First-principles data

orthorhombic VOCl2 in Imm2 by r²SCAN+rVV10 -> highest magnetic moment on any atom 0.68 μ_B, spontaneous magnetization 0.00 T, min(E_non-FM) − EFM -10 meV per magnetic atom
orthorhombic NiScSi3 in Cmmm by PBE -> mass density 4.08 g/cm^3, decomposition energy (negative if stable) -30 meV atom⁻¹, cohesive energy of the solid 5.14 eV atom⁻¹, density of states at the Fermi level 0.26 per eV per atom; vs measured: NiScSi3 (Amm2): density = 4.09 g/cm³ (measured density)
trigonal MnPO3 in P-31m by r²SCAN+U -> volume 12 Å³ per atom
CaGe2F6 in P42/m by PBE -> calculated VBM–CBM gap 4.7 eV
Fe3Ga2Ge in P6/mmm by r2SCAN (remark: the magnetic order is undecided) -> magnetic moment per atom 1.0 μB per atom
Ta7V2O9 in C2 by PBE -> magnetic moment per atom 0.0 μB per atom
cubic Ag3O4 in Pm-3n by PBE -> calculated VBM–CBM gap 0.0 eV
hexagonal Co3MnY2 in P6/mmm by r2SCAN -> highest magnetic moment on any atom 2.77 μ_B, spontaneous magnetization 0.00 T, magnitude of the spin polarisation of the Fermi-level density of states 0.0 %, min(E_non-FM) − EFM -22 meV per magnetic atom